DFT results

| crystal | symmetry | system | theory | remark | defect formation enthalpy ΔHf [eV] |
|---|---|---|---|---|---|
| Ga2Hf5Ir | Fmmm | neutral hafnium vacancy (V_Hf) (4-fold site), 32-atom cell, from the pure elements | r2SCAN | - | 2.01 |
| Al4LaY5 | P4/mmm | neutral yttrium vacancy (V_Y) (site 3 of 3), 40-atom cell, from the pure elements | PBEsol | doubtful | 1.76 |
| ordered W0.5Mo0.5Al5 | P312 | neutral aluminum vacancy (V_Al) (site 1 of 5), 36-atom cell, from the pure elements | BEEF-vdW | doubtful: it includes the strain energy of another functional's geometry | 1.92 |
| CaCuGe2Pt | I-4m2 | neutral antisite platinum on the germanium sublattice (Pt_Ge), 25-atom cell, from the pure elements | PBEsol | - | 0.33 |
| Cd3Hg3S5Te | Cm | neutral sulfur vacancy (V_S) (site 3 of 3), 36-atom cell, from the pure elements | PBEsol | - | 1.96 |
| Ge2TaV2Zr | P4mm | neutral zirconium self-interstitial (Zr_i), 24-atom cell, from the pure elements | optB86b-vdW | doubtful: it includes the strain energy of another functional's geometry | 7.79 |
| MnS2 | Pm | neutral sulfur vacancy (V_S) (site 4 of 4), 24-atom cell, Mn-rich | r²SCAN+rVV10 | doubtful | -0.04 |
| CoNb2Rh | P4/mmm | neutral antisite niobium on the cobalt sublattice (Nb_Co), 32-atom cell, from the pure elements | HSE06 | doubtful: it includes the strain energy of another functional's geometry | -0.06 |
| BaBi2Zn2 | I4/mmm | neutral barium self-interstitial (Ba_i), 25-atom cell, from the pure elements | PBEsol | doubtful | 2.03 |
| Nb6Si5 | C2/c | neutral niobium vacancy (V_Nb) (5-fold site), 44-atom cell, Si-rich | PET-OMat-S (machine-learned potential) | - | 1.21 |
| InIr2Mg | P4/mmm | neutral indium vacancy (V_In), 32-atom cell, from the pure elements | r²SCAN+SOC | - | 4.10 |
| RhPt2Ga2 | P-3m1 | neutral Rh-on-Ga antisite, 45-atom cell, from the pure elements | r²SCAN-L | doubtful: it includes the strain energy of another functional's geometry | 2.87 |